Simulation summary

Calculations on a surface Al atom (bonded to 3 N, and to N of the adsorbate; 0.1 Å above the adsorbate-free surface's top heavy atom; one of 3 alike) beside reacted Hf(NEtMe)4 (split into C9H24HfN3 (on Al and N) and C3H8N (on Al)) on clean AlN(10-10) surface (θ = 0.59 nm⁻²) with PBEsol ΔSCF on r2SCAN+rVV10 geometries (remark: its lab check passed, but had no case like this; other products may be lower) yield a binding energy offset of the aluminum 2p3/2 photoemission peak from the substrate's own peak of 0.39 eV. With HSE06 on r2SCAN geometries, we obtain for crystalline Si3Ge (P-4m2) with 3.8×10²⁰ cm⁻³ of Bi impurities at 3.12% Ge-site occupancy (chemically ordered alloy, periodic neutral impurities, r2SCAN lattice of the undoped host, spin-orbit coupling neglected) (remark: not checked against measurements) a band velocity at the Fermi surface normalized to the undoped band's (corrected for the dopant array's band folding) of 1.05, a spectral weight of the unfolded band at the Fermi surface of 88 %, a proportion of the band's wavefunction weight on Bi sites at E = E_F of 6.8 % and a replaced-atom character of the undoped band at the Fermi surface of 1.3 %. Calculations on an F atom (bonded to C; one of 3 alike) of intact adsorbed CF4 on fluorinated monoclinic HfO2(001), with 7.6 bridging F per nm² (coverage 0.95 per nm²) with HSE06 ΔSCF on r2SCAN+rVV10 geometries (remark: not checked against measurements; one of several forms of this termination; the surface is metastable, as it has a lower form) yield a ΔBE(F 1s) vs. F bonded to C in CF4(g) of -0.25 eV. Calculations on dissolved Li in gold (Au) (Fm-3m) with PBEsol on r2SCAN geometries (remark: the same calculation in r2SCAN missed its lab check on differences between solutes) yield an activation energy for vacancy-mediated diffusion at equilibrium, referenced to the most stable site of 1.39 eV. Calculations on an O atom (bonded to 3 In at 2.04 to 2.10 Å) in amorphous In-Ga-Zn oxide (In:Ga:Zn = 3:2:1) (defect-free, quenched sample 3) with r2SCAN with semicore states (remark: such values missed their lab check; a learned potential made the glass) yield a ¹⁷O quadrupolar coupling constant C_Q of 5.50 MHz. Calculations on the carbon-hydrogen pair (C_Si–H_i) in zinc-blende SiGe (F-43m) (ordered alloy, total magnetic moment 0 μB for q = +1 and 1 μB for q = 0) with HISS (remark: the same atoms are lower as another defect; such values missed their lab check) yield an E_rel (q = +1, from the q = 0 geometry) of 0.14 eV, an electron–phonon coupling strength (Huang–Rhys factor) in charge state +1, from the geometry of charge state 0 of 6.8, an effective vibrational quantum ħΩ at charge +1 along the generalized coordinate Q between charge states +1 and 0 of 21 meV, an E_rel (q = 0, from the q = +1 geometry) of 0.11 eV, an electron–phonon coupling strength (Huang–Rhys factor) in charge state 0, from the geometry of charge state +1 of 5.8 and an effective vibrational quantum ħΩ at charge 0 along the generalized coordinate Q between charge states +1 and 0 of 19 meV. Calculations on splitting of Si2H6* into SiH3SiH2* and H* on Si-terminated RhSi(011) in the MnP structure type, indexed with b < a < c, precovered by 12.6 Si per square nanometre (slab cell with a surface area of 1.58 nm²) with optB88-vdW//rev-vdW-DF2 (remark: the same calculation in rev-vdW-DF2 missed its lab check on clean surfaces' barriers; the search may have missed a lower arrangement of the layer; the clean surface was searched harder than the layer; it binds differently on the clean surface) yield a ΔΔE_TS (covered − clean, each vs. gas phase) of 0.50 eV. With harmonic transition-state theory on rev-vdW-DF2, we obtain for the reaction C2* → 2 C* on Al/Cu-terminated η2-CuAl(001) (axes b < c < a) (remark: this method missed its lab check on barriers; the surface itself rearranges) a log10 of the forward rate constant in s⁻¹ at 200 °C of -14.0, a log10 of the forward rate constant in s⁻¹ at 300 °C of -9.3, a log10 of the forward rate constant in s⁻¹ at 400 °C of -6.0 and a common logarithm of the rate constant of the back reaction in s⁻¹ per site, at 300 °C and unit coverages of -2.9. With harmonic transition-state theory on rev-vdW-DF2, we obtain for the bond-breaking step RuOF4* → RuF4* + O* on aluminum-precovered ruthenium (0001), 13.8 Al nm⁻² (slab cell with a surface area of 1.02 nm²) (remark: this method missed its lab check on clean surfaces' barriers; no saddle, as the path falls straight to the products; may be too fast, as any rise to the separated fragments isn't counted; further bonds break past the saddle) a log10 of the reactive sticking coefficient at 300 °C of 0.0. With r2SCAN, we obtain for interstitial Fe near the interface of Si4O5N2 on Si(001) (0.2 Å into the Si from interface 2, bonded to 1 N + 4 Si at charge +2, bonded to 1 N + 5 Si at charge -1) (remark: one site in one model; includes a wider rearrangement of the stack; not converged with the cell's size) an effective correlation energy U_eff at charge state +1 of 1.55 eV, an effective correlation energy U_eff at charge state 0 of 0.49 eV and an effective correlation energy U_eff at charge state -1 of 0.10 eV. With r2SCAN-D4/SMD//B3LYP-D4, we obtain for Si-Ge bond breaking by H2O, with assistance from NH3, in the water-solvated SiH(OH)2-GeH3 cluster model of SiGe (3 additional explicit H₂O, etchant at 1 mol L⁻¹, associative reaction path) (remark: this method missed its lab check) a Gibbs energy change ΔG for forming the prereaction complex from the separated reactants at 25 °C of 2.3 kJ mol⁻¹, a Gibbs free energy of the first transition state (Si-O bond formation and H transfer) relative to the separated reactants at 25 °C of 44.0 kJ mol⁻¹, a Gibbs free energy of the first intermediate (adduct) relative to the separated reactants at 25 °C of 34.2 kJ mol⁻¹, a second-intermediate free energy referenced to the free reactants (bond broken, entering group bonded to the centre, 25 °C) of -13.7 kJ mol⁻¹, a TS3 free energy referenced to the free reactants (H transfer, 25 °C) of -8.5 kJ mol⁻¹ and a product-complex free energy at 25 °C, referenced to the free reactants of -82.3 kJ mol⁻¹. With r2SCAN with a full core hole, we obtain for an O atom (neighbours Zn at 1.96 Å (which has 4 O), Zn at 1.99 Å (4 O), In at 2.20 Å (5 O), In at 2.26 Å (6 O)) in amorphous indium zinc oxide with an atomic In:Zn ratio of 1:2 (melt-quench model no. 2, without defects, 1 eV smearing, energy calibration from the experimental ZnO peak position) (remark: not checked against measurements; a learned potential made the glass) a cross section at the 1st of 3 maxima in the O K-edge NEXAFS spectrum of 0.96 Mb, an O K-edge XAS intensity at the top of peak 2 of 3 (as a cross section) of 0.55 Mb and an O K-edge NEXAFS cross section at the 3rd of 3 maxima of 0.40 Mb.